First-principles data

AlCo2YC [Cmcm, no. 63], Rh_Co center, 1 of 12 replaced
functional: HSEsol
density of states within about 0.4 eV of the Fermi level: 0.367 states/eV per atom

Cd3Mg2STe4 [R3m, no. 160]
functional: PET-MAD-S 1.6 (machine-learned potential)
lowest optical phonon at the zone centre (negative if imaginary): 20.55 cm⁻¹

Ni6BSi2 [P31m, no. 157], neutral V_Ni center (12-fold site), simulation box of 27 atoms
functional: r2SCAN
largest shift of a host atom: 0.223 Å

L21 AlNi2Sc, (110) slab, film thickness 6.3 Å
functional: r2SCAN+rVV10
work function: 4.15 eV

Ag2SrBaSb2 [P-3m1, no. 164], Sn_Sb center, 1 of 8 replaced
functional: r2SCAN
substitution energy: 1.14 eV

zinc-blende beryllium polonide [F-43m, no. 216]
functional: HISS+SOC
calculated band gap: 1.54 eV

Ni2Sr2As2N [C2/m, no. 12], Ge_As center, 1 of 8 replaced
functional: HSE06
substitution energy: 0.56 eV

FePt8, (100) film, about 8 Å thick ({110} on the underlying cubic axes), with Ag for the outermost Pt
functional: r2SCAN
work function: 4.23 eV